Computed values

[WC] RuBiPb in Fdd2, No. 43 (remark: doubtful: the cell and its end members may not have kept one structure): formation energy referenced to the Pnnm phases of RuBi2 and RuPb2 = 42.57 meV atom⁻¹
[HISS] Ru2BiPb3 in C2/m (remark: doubtful: the cell and its end members may not have kept one structure): formation energy referenced to the Pnnm phases of RuBi2 and RuPb2 = 71.14 meV atom⁻¹